intermetallic NbW<sub>3</sub>Mo<sub>8</sub> [Cmmm] by DFT (r2SCAN) → resistivity × MFP, worst axis 8.48 ×10⁻¹⁶ Ω m²
YPt<sub>7</sub>Ge<sub>2</sub> (yttrium platinum germanide) [I4/mmm] by DFT (r2SCAN) → resistivity × MFP, worst axis 24.7 ×10⁻¹⁶ Ω m²
YCI [C2/m] by r2SCAN+rVV10 → resistivity × MFP, worst axis 342 ×10⁻¹⁶ Ω m²
intermetallic Sr<sub>2</sub>NiAu [Amm2] by DFT (r2SCAN) → resistivity × MFP, worst axis 45.4 ×10⁻¹⁶ Ω m²
intermetallic La<sub>11</sub>Ag<sub>4</sub>Al<sub>9</sub> [Cmmm] by DFT (r2SCAN) → resistivity × MFP, worst axis 59.8 ×10⁻¹⁶ Ω m²
intermetallic HfNbSn [I4/mmm] by DFT (r2SCAN) → resistivity × MFP, worst axis 19.6 ×10⁻¹⁶ Ω m²
BiLa<sub>6</sub>As<sub>2</sub>Te<sub>3</sub> [C2/m] by r2SCAN+rVV10 → resistivity × MFP, worst axis 43.9 ×10⁻¹⁶ Ω m²
intermetallic LaRuGa<sub>2</sub> [P2<sub>1</sub>/m] by DFT (r2SCAN) → resistivity × MFP, worst axis 25.5 ×10⁻¹⁶ Ω m²